Calculated properties

RPBE predicts that Ti-doped Σ3 (112)[1-10] symmetric tilt grain boundary of fcc Cu (A = 0.63 nm² per solute) (remark: only its sign in r2SCAN was checked against measurements) has a free-surface minus interface segregation energy per solute atom (Rice-Wang, negative = embrittling), with the most stable site on either fracture surface of 0.05 eV. r²SCAN gives Ta at the Σ19 (116)[1-10] symmetric tilt grain boundary in bcc Mo (one solute atom per 0.61 nm²) (remark: only its sign was checked against measurements) a free-surface minus interface segregation energy per solute atom (Rice-Wang, negative = embrittling), with the most stable site on either fracture surface of 0.30 eV and a W_sep(segregated) − W_sep(clean), solute at the lowest-energy site on either fracture surface of 0.08 J/m².